| Compound | Symmetry | Functional | Result |
|---|---|---|---|
| LaTiB₄ | P6/mmm | r2SCAN meta-GGA | unscreened intraband plasma energy 5.06 eV; minimum Drude plasma frequency over polarization directions 3.43 eV; lowest-energy plasmon 21.88 eV; solar absorptance of an opaque sample 44 %; fraction of daylight transmitted by a 10-nm-thick film 23 %; hyperbolic window width 0.00 eV |
| BaSr | Cmmm | r2SCAN meta-GGA | unscreened intraband plasma energy 2.17 eV; minimum Drude plasma frequency over polarization directions 1.99 eV; lowest-energy plasmon 7.16 eV; plasmonic figure of merit −ε′/ε″ at 633 nm 0.72; solar absorptance of an opaque sample 43 %; fraction of daylight transmitted by a 10-nm-thick film 55 % |
| SrCaSn₆ | P-6m2 | r2SCAN meta-GGA | unscreened intraband plasma energy 5.57 eV; minimum Drude plasma frequency over polarization directions 3.91 eV; lowest-energy plasmon 12.58 eV; plasmonic figure of merit −ε′/ε″ at 633 nm 0.62; solar absorptance of an opaque sample 28 %; fraction of daylight transmitted by a 10-nm-thick film 19 % |
| CaMn₂Ga₉ | P6/mmm | r2SCAN meta-GGA | unscreened intraband plasma energy 2.90 eV; minimum Drude plasma frequency over polarization directions 2.34 eV; lowest-energy plasmon 14.31 eV; solar absorptance of an opaque sample 40 %; fraction of daylight transmitted by a 10-nm-thick film 15 %; hyperbolic window width 0.00 eV |
| Ag5In3 | Cmmm | r2SCAN meta-GGA | unscreened intraband plasma energy 7.61 eV; minimum Drude plasma frequency over polarization directions 7.22 eV; lowest-energy plasmon 9.32 eV; plasmonic figure of merit −ε′/ε″ at 633 nm 1.6; solar absorptance of an opaque sample 16 %; fraction of daylight transmitted by a 10-nm-thick film 26 % |
| ZrCu₂Zn | P6₃/mmc | r2SCAN meta-GGA | unscreened intraband plasma energy 4.10 eV; minimum Drude plasma frequency over polarization directions 3.43 eV; lowest-energy plasmon 14.25 eV; solar absorptance of an opaque sample 47 %; fraction of daylight transmitted by a 10-nm-thick film 25 %; hyperbolic window width 0.00 eV |
| MgRh₂Al₂ | P4/mbm | r2SCAN meta-GGA | unscreened intraband plasma energy 5.27 eV; minimum Drude plasma frequency over polarization directions 4.35 eV; lowest-energy plasmon 16.26 eV; plasmonic figure of merit −ε′/ε″ at 633 nm 0.58; solar absorptance of an opaque sample 41 %; fraction of daylight transmitted by a 10-nm-thick film 38 % |
| Sr2Ag3ZnAl4 | P-4m2 | r2SCAN meta-GGA | unscreened intraband plasma energy 5.50 eV; minimum Drude plasma frequency over polarization directions 4.90 eV; lowest-energy plasmon 11.73 eV; plasmonic figure of merit −ε′/ε″ at 633 nm 0.65; solar absorptance of an opaque sample 30 %; fraction of daylight transmitted by a 10-nm-thick film 30 % |
| ScIrZn₂ | I4/mmm | r2SCAN meta-GGA | unscreened intraband plasma energy 5.53 eV; minimum Drude plasma frequency over polarization directions 4.59 eV; lowest-energy plasmon 6.28 eV; solar absorptance of an opaque sample 48 %; fraction of daylight transmitted by a 10-nm-thick film 22 %; hyperbolic window width 0.07 eV |
| Y₄CNSe₂ | P2/m | r2SCAN meta-GGA | unscreened intraband plasma energy 3.60 eV; minimum Drude plasma frequency over polarization directions 2.93 eV; lowest-energy plasmon 1.30 eV; transparency window width above the plasmon energy 0.34 eV; solar absorptance of an opaque sample 65 %; fraction of daylight transmitted by a 10-nm-thick film 56 % |
| Hf₂MoZn | P4/mmm | r2SCAN meta-GGA | unscreened intraband plasma energy 4.81 eV; minimum Drude plasma frequency over polarization directions 4.18 eV; lowest-energy plasmon 17.56 eV; solar absorptance of an opaque sample 43 %; fraction of daylight transmitted by a 10-nm-thick film 23 %; hyperbolic window width 0.00 eV |
| IrPdZnIn | F-43m | r2SCAN meta-GGA | unscreened intraband plasma energy 6.30 eV; lowest-energy plasmon 13.60 eV; plasmonic figure of merit −ε′/ε″ at 633 nm 0.24; solar absorptance of an opaque sample 36 %; fraction of daylight transmitted by a 10-nm-thick film 32 %; mean imaginary dielectric constant ε₂ due to interband transitions at wavelengths of 800 to 2500 nm 22 |
| NaAu₂Sb₂ | C2/m | r²SCAN+rVV10 | unscreened intraband plasma energy 3.92 eV; minimum Drude plasma frequency over polarization directions 2.59 eV; lowest-energy plasmon 12.54 eV; solar absorptance of an opaque sample 51 %; fraction of daylight transmitted by a 10-nm-thick film 29 %; hyperbolic window width 0.00 eV |
| ScPdAuSn | F-43m | r2SCAN meta-GGA | unscreened intraband plasma energy 5.07 eV; lowest-energy plasmon 12.60 eV; plasmonic figure of merit −ε′/ε″ at 633 nm 0.65; solar absorptance of an opaque sample 40 %; fraction of daylight transmitted by a 10-nm-thick film 38 %; mean imaginary dielectric constant ε₂ due to interband transitions at wavelengths of 800 to 2500 nm 31 |
| CuAg₄Zn₅ | P4/mmm | r2SCAN meta-GGA | unscreened intraband plasma energy 9.00 eV; minimum Drude plasma frequency over polarization directions 8.57 eV; lowest-energy plasmon 10.54 eV; plasmonic figure of merit −ε′/ε″ at 633 nm 1.9; solar absorptance of an opaque sample 17 %; fraction of daylight transmitted by a 10-nm-thick film 38 % |
| Y2ScPt7P3 | I-4m2 | r2SCAN meta-GGA | unscreened intraband plasma energy 3.22 eV; minimum Drude plasma frequency over polarization directions 1.95 eV; lowest-energy plasmon 14.39 eV; solar absorptance of an opaque sample 48 %; fraction of daylight transmitted by a 10-nm-thick film 21 %; hyperbolic window width 0.00 eV |